Crystal  Symmetry  Theory  Mean atomic volume [Å³ per atom]
In<sub>2</sub>SiSeS<sub>2</sub>  #2  r²SCAN+rVV10  25.8
chalcopyrite BeSiAs<sub>2</sub>  -  r2SCAN meta-GGA  18.9